| crystal | symmetry | system | functional | result |
|---|---|---|---|---|
| Sc2 Si1 Te5 Y3 | C2/m, no. 12 | (010) in-plane biaxial strain of +1.6% | PET-OMat-S (machine-learned potential) | energy relative to the unstrained cell 5.053 meV/atom; mean in-plane stress, positive in tension 1.661 GPa |
| Cu1 Ni4 Pt3 | I4/mmm, no. 139 | at a pressure of 10 GPa | rMS-RPBEl | net magnetic moment 0.46 μB per atom |